cubic ruthenium monosilicide in Pm-3m, [100] tensile test under a steady hydrostatic tensile preload of 2 GPa, otherwise free to deform, stress and strain zeroed after preloading
functional: DFT (PBEsol)
remark: not checked against measurements; in r2SCAN an instability sets in before the peak
ideal tensile strength (first maximum of the true stress): 27.1 GPa
critical engineering strain ε<sub>c</sub> at peak tensile stress: 10 %